Calculated properties

PBE+D3(BJ) gives MoS<sub>3</sub>TeZr (P3m1) (remark: doubtful) a density of states within about 0.4 eV of the Fermi level of 0.222 states/eV per atom.

PBE gives Al<sub>5</sub>Cu<sub>3</sub>Ru<sub>2</sub> (C2/m) a density of states within about 0.4 eV of the Fermi level of 0.336 states/eV per atom.

PBEsol predicts that ordered PbSi<sub>1.5</sub>Ge<sub>2.5</sub> (C2) has a density of states within about 0.4 eV of the Fermi level of 0.070 states/eV per atom.

LAK predicts that Hf substituting for Nb in A15 Nb3Al (Pm-3n) (1 in 24) has a density of states within about 0.4 eV of the Fermi level of 1.114 states/eV per atom.

LDA gives Si<sub>Ga</sub> (next to 4 Bi) in Bi<sub>2</sub>Ga<sub>2</sub>InSb (P3m1) (1/8 substitution) a density of states within about 0.4 eV of the Fermi level of 0.147 states/eV per atom.

PBEsol gives Ge<sub>i</sub><sup>×</sup> in CGe<sub>2</sub>Sn<sub>3</sub> (P3m1) (supercell size: 24 atoms) a density of states within about 0.4 eV of the Fermi level of 0.279 states/eV per atom.

PW91 predicts that Hf<sub>Nb</sub> in MoN<sub>2</sub>Nb (Pmm2) (1/8 substitution) has a density of states within about 0.4 eV of the Fermi level of 0.373 states/eV per atom.

PBE gives Ir<sub>2</sub>NiPdSi<sub>4</sub> (Pm) a density of states within about 0.4 eV of the Fermi level of 0.260 states/eV per atom.

r2SCAN predicts that ordered Ta<sub>0.5</sub>Nb<sub>0.5</sub>W (P2/m) has a density of states within about 0.4 eV of the Fermi level of 0.705 states/eV per atom.

MS2 predicts that C<sub>7</sub>Hf<sub>6</sub>Ta (C2/m) has a density of states within about 0.4 eV of the Fermi level of 0.167 states/eV per atom.

LDA gives LiPt2 (Fd-3m) (remark: doubtful) a density of states within about 0.4 eV of the Fermi level of 0.405 states/eV per atom.

PW91 gives C<sub>3</sub>Hf<sub>4</sub>N (Pm-3m) a density of states within about 0.4 eV of the Fermi level of 0.194 states/eV per atom.

rev-vdW-DF2 gives Sb<sub>B</sub><sup>×</sup> in BGaNSb (R3m) (supercell size: 28 atoms) a density of states within about 0.4 eV of the Fermi level of 0.197 states/eV per atom.

r2SCAN predicts that Br substituting for Se in a sheet of TaWS3Se (25% Br) has a density of states within about 0.4 eV of the Fermi level of 0.358 states/eV per atom.

PBEsol predicts that V<sub>Sn</sub><sup>×</sup> in tin triphosphide (R-3m) (supercell size: 32 atoms) (remark: doubtful: the average over energy may be far from the value at the Fermi level itself, and can even change the other way) has a density of states within about 0.4 eV of the Fermi level of 0.203 states/eV per atom.

PBEsol gives Nb<sub>Ti</sub> in titanium monosilicide (Cmmm) (25% Nb-doped) a density of states within about 0.4 eV of the Fermi level of 0.587 states/eV per atom.